With HSE06, we obtain for monoclinic Ga1 In1 O8 V2 in C2/m, monoclinic (remark: doubtful: it includes the strain energy of another functional's geometry) an InVO4–GaVO4 mixing energy (Cmcm endmembers as reference) of -0.363 meV per atom.